Pd₃Ni₃GeSi₂ (space group No. 174), P = 16 GPa
functional: LDA
DOS near EF (about ±0.2 eV): 0.226 states/eV per atom